HSE run on Cr3 Ir2 Pd1 Zr6 (Cmmm, #65) finished: density of states within about 0.4 eV of the Fermi energy = 0.535 states/eV per atom, spin polarization around the Fermi energy = -34.70 %, largest single-site spin moment (m_max) = 3.168 μ_B
GGA-PBEsol run on Ca2Co4B4ON (Cmmm), +1.2% uniaxial strain along [100] finished: density of states within about 0.4 eV of the Fermi energy = 0.537 states/eV per atom, E_strain = 1.428 meV atom⁻¹, axial stress under uniaxial loading (tensile positive) = 3.643 GPa